Calculated properties

When a Sn atom (in C8H25N4Sn; bonded to 4 N, and to 2 O of the surface) of reacted Sn(NMe2)4 (turned into C8H25N4Sn (with H from the slab, on Hf and O)) on hydroxylated monoclinic HfO2(001) surface (7.6 bridging OH/nm²) (surface coverage 0.95 nm⁻²) is calculated with HSE06 ΔSCF on r2SCAN+rVV10 geometries (remark: not checked against measurements; other products may be lower), the Sn 3d5/2 XPS shift relative to Sn bonded to 4 N in tetrakis(dimethylamido)tin vapor is 0.22 eV.
When a Sn atom (in C5H14NOSn; bonded to O, C and N, and to 2 O of the surface) of the adsorbed product of the step O-Sn(iPr)(NMe2)2* + H2O → O-Sn(iPr)(NMe2)(OH)* + HNMe2 (earlier: Sn(iPr)(NMe2)3 binds at O-H and loses NMe2 as HNMe2) on amorphous InGaZnO4 with 6.9 OH per nm² (coverage 0.86 per nm²) is calculated with PBEsol ΔSCF on r2SCAN+rVV10 geometries (remark: not checked against measurements; one small patch, and a learned potential made the glass; the surface is metastable, as it has a lower form; the product may have lower forms), the core-level Sn 3d5/2 binding-energy shift (relative to Sn bonded to 3 N and C in gaseous Sn(iPr)(NMe2)3) is -0.22 eV.